Q: What does DFT (PBEsol) give for CoNiGeSi in Pmc2₁ (ε_[010] = -0.75%, uniaxial)?
A: The density of states within about 0.2 eV of the Fermi level is 0.328 states/eV per atom, the energy relative to the unstrained cell is 0.354 meV/atom and the uniaxial stress, positive in tension is -1.160 GPa.

Q: What does DFT (r2SCAN) give for GeBi₃InSe₇ in P3m1?
A: The hole mass (harmonic mean over directions) is 0.492 m_e.

Q: What does DFT (r2SCAN) give for ordered Ga₀.₂₅Al₀.₇₅N in Pm?
A: The volume is 10.6 Å³/atom.

Task: estimate the optB88-vdW result for GeHf₂N₄ in Pm (remark: doubtful).
Answer: hole mass (harmonic mean over directions) 1.771 m_e